Calculated properties

compound	space group	system	method	remark	result
tetragonal FeScAs<sub>2</sub>O<sub>8</sub>	I-4m2, tetragonal	-	r2SCAN+U and HSE06	signs depend on the cell's orientation	piezoelectric stress constant (e<sub>15</sub>) 0.13 C m⁻²; piezoelectric stress constant (e<sub>31</sub>) 0.36 C m⁻²
BaCaZnBi2	Cmc21	at 600 K	r2SCAN+rVV10	-	lattice thermal conductivity along the a axis 1.0 W/m·K; κ<sub>lat</sub> (b axis) 0.74 W/m·K; lattice thermal conductivity along the c axis 0.60 W/m·K
triclinic CrLa<sub>2</sub>O<sub>2</sub>Se<sub>2</sub>	P-1, triclinic	-	r2SCAN and HSE06	-	static k value 20.4
orthorhombic Cd<sub>2</sub>MgS<sub>3</sub>	Imm2, orthorhombic	-	r2SCAN meta-GGA	signs depend on the cell's orientation	Pockels coefficient r<sub>13</sub> 2.43 pm/V; Pockels coefficient r<sub>51</sub> 2.43 pm/V; Pockels coefficient r<sub>42</sub> -2.24 pm/V; Pockels coefficient r<sub>23</sub> -2.12 pm/V; Pockels coefficient r<sub>33</sub> 0.05 pm/V
monoclinic Ti<sub>3</sub>PbO<sub>7</sub>	P2<sub>1</sub>/m, monoclinic	-	r2SCAN meta-GGA	-	hole Fröhlich coupling constant 3.8
tetragonal SnCaS<sub>2</sub>F	P4/nmm, tetragonal	-	r2SCAN+rVV10	without LO-TO splitting	highest Γ-point phonon frequency 415 cm-1
orthorhombic bismuth tantalate	-	-	r2SCAN meta-GGA	-	dω_max/dP 4.5 cm-1/GPa; mode Grüneisen parameter of the highest-frequency phonon 0.52; lowest mode Grüneisen parameter γ<sub>i</sub>, excluding modes below 50 cm-1 -3.3; volumetric elastic modulus 105 GPa
monoclinic ordered AgAlTe<sub>1.5</sub>S<sub>0.5</sub>	C2, monoclinic	-	r2SCAN+rVV10 and r2SCAN	-	electron polaron coupling constant α 0.304; electron-polaron binding energy E<sub>b</sub> 9.6 meV; electron polaron effective mass 0.19 m_e; Fröhlich coupling constant α for holes 0.501; hole polaron binding energy 16 meV; polaron mass for holes 0.43 m_e